Simulation summary

Ti3ZnAl2(101) surface (space group P4/mmm, tetragonal), 10.8 Å film | r2SCAN meta-GGA | E_vac − EF 3.90 eV
PtBi2Se(11-20) surface (space group R-3m, rhombohedral), 4.0 Å film | r2SCAN meta-GGA (remark: doubtful) | E_vac − EF 4.32 eV
SrMg4Ag2 (space group P42/mnm), (001) surface, 6.8 Å film | HSE12s | E_vac − EF 3.31 eV
Sc5AuCu4(110) surface (space group P4/mmm, tetragonal), 9.2 Å film | HSE06 hybrid DFT | E_vac − EF 3.65 eV
ZrTiSn, (001) film, about 8 Å thick (on the ordered crystal's own axes), with Si for the outermost Sn | WC | E_vac − EF 3.13 eV
MgSc3Ni2(110) surface (space group P4/mmm, tetragonal), 4.4 Å film | r2SCAN meta-GGA | E_vac − EF 3.23 eV
ZrPd2Cu, (100) surface slab, about 8 Å thick ({110} on the underlying tetragonal axes), with Au for the outermost Cu | DFT-LDA | E_vac − EF 4.27 eV
Ti3Se4 (space group C2/m), (110) surface, 13.3 Å film | HISS | E_vac − EF 4.62 eV
Ti2Te(100) surface (space group I4/mmm, tetragonal), 8.7 Å film | mBEEF | E_vac − EF 3.67 eV
Zr3Ti2TaN6(010) surface (space group C2/m, monoclinic), 4.7 Å film | HISS | E_vac − EF 2.74 eV
Ti6RhCu (space group I4/mmm), (100) surface, 6.4 Å film | HSE06 hybrid DFT | E_vac − EF 4.02 eV
TiVSn (space group I4/mmm), (001) surface, 21.4 Å film | DFT-LDA | E_vac − EF 4.09 eV
Pd3Au(100) surface (space group I4/mmm, tetragonal), 5.9 Å film | r2SCAN meta-GGA | E_vac − EF 5.16 eV
Hf6GeAs2(10-10) surface (space group P-62m, hexagonal), 18.7 Å film | HSE06 hybrid DFT | E_vac − EF 3.88 eV
Sc5C(11-20) surface (space group R-3m, rhombohedral), 8.1 Å film | r2SCAN+D3(BJ) | E_vac − EF 3.10 eV
Ba2Cd(110) surface (space group I4/mmm, tetragonal), 8.9 Å film | DFT-LDA | E_vac − EF 2.74 eV
BaIr2B2(101) surface (space group I4/mmm, tetragonal), 11.1 Å film | DFT (PBEsol) | E_vac − EF 4.42 eV
Mg5AgIn4 (space group P4/mmm), (110) surface, 6.9 Å film | HSE06 hybrid DFT | E_vac − EF 3.98 eV
Sc3Ir2Cu (space group P4/mmm), (110) surface, 6.7 Å film | r2SCAN+D3(BJ)+SOC | E_vac − EF 3.95 eV
AmOBr, isolated sheet | DFT (PBEsol) (remark: doubtful) | E_vac − EF 5.29 eV
ScTi2Ru3 (space group P4/mmm), (101) surface, 11.7 Å film | DFT (PBEsol) | E_vac − EF 3.74 eV
Pt4AuCu(110) surface (space group P4/mmm, tetragonal), 7.8 Å film | vdW-DF3-opt2 | E_vac − EF 5.76 eV
CaCu2Al, (11-20) surface slab, about 10 Å thick | SCAN+rVV10 | E_vac − EF 3.92 eV
WMo2ReS8 (space group Cm, monoclinic), isolated sheet, 2 layers | r2SCAN+D3(BJ) | E_vac − EF 4.20 eV
BaZnIn3(100) surface (space group I4mm, tetragonal), 4.7 Å film | SCAN+rVV10 | E_vac − EF 3.67 eV
LaNiCuSi2(100) surface (space group P4/nmm, tetragonal), 6.1 Å film | r2SCAN+rVV10 | E_vac − EF 3.87 eV
LaRhGa, (10-10) film, about 12 Å thick (on the ordered crystal's own axes) | HSE06 hybrid DFT | E_vac − EF 2.56 eV
LiYbPb(11-20) surface (space group P-6m2, hexagonal), 4.8 Å film | DFT (PBEsol) | E_vac − EF 3.28 eV
MnFe7(100) surface (space group I4/mmm, tetragonal), 7.9 Å film | r2SCAN meta-GGA (remark: doubtful) | E_vac − EF 4.66 eV
RhAg2Zn5 (space group I4/mmm), (100) surface, 3.9 Å film | DFT-LDA | E_vac − EF 4.05 eV
TaWN(100) surface (space group P4/nmm, tetragonal), 6.1 Å film | HSE06 hybrid DFT | E_vac − EF 3.69 eV
V5Si(010) surface (space group Cmmm, orthorhombic), 18.3 Å film | r2SCAN+D3(BJ)-ATM | E_vac − EF 5.08 eV